Computed values

## reconstructed β-Ga₂O₃(010) surface, free of adsorbates, recoil ejection of O from the surface, kick 25° from the outward normal at a random open azimuth to the O atom, which has 2 O-Ga bonds to the surface and is outermost, 1.37 nm² cell at 0 K, one trajectory after a recoil of 9.37 eV
r2SCAN molecular dynamics results
site-projected magnetic moment of the O (atomic spheres) at 73.08 fs: 1.50 μ_B

## adsorbate-free ZnO(101̄0) (wurtzite), recoil ejection of O from the surface, kick along the outward normal to the O atom, which has 4 O-Zn bonds to the surface and lies 0.99 Å below the highest atom, 1.34 nm² cell at 0 K, one trajectory after a recoil of 8.016 eV
r2SCAN molecular dynamics results
site-projected magnetic moment of the O (atomic spheres) at 57.2 fs: 1.36 μ_B
site-projected magnetic moment of the O (atomic spheres) at 74.89 fs: 1.47 μ_B